First-principles data

BeB$_{2}$O$_{4}$ (P-3) by a learned potential, which relaxed it where DFT didn't → volume, as a learned potential alone relaxes it 8.54 Å³ per atom, formation energy, as a learned potential alone relaxes it -2.651 eV per atom, energy above rivals, as a learned potential alone relaxes it 180 meV per atom
(PH$_{4}$)(PF$_{3}$)$_{2}$(PO$_{2}$F$_{2}$) (C2) by r²SCAN+rVV10 → density 2.23 g/cm³, energy above competing phases 61 meV/atom, cohesive energy 3.87 eV/atom